Calculated properties

| crystal | theory | remark | energy of a form that breaks surface bonds, relative to the lowest intact form [eV] |
|---|---|---|---|
| 2-atom Re cluster on bare β-Mo2N(001) | GGA-PBEsol | the same calculation in r2SCAN+rVV10 missed its lab check; reactions weren't searched for, so a lower one may exist | -1.47 |
| Mn_6 cluster on TiN(111) with NH at 100% of the next-layer N sites | r2SCAN+rVV10 | an idealized termination; this method missed its lab check; reactions weren't searched for, so a lower one may exist | -5.02 |